Within HSE06 + SOC, TaMoN (P4/nmm) is found to have a undoped Seebeck coefficient (300 K) of 2 μV/K, a undoped Seebeck coefficient (600 K) of 5 μV/K and a undoped Seebeck coefficient (900 K) of 9 μV/K.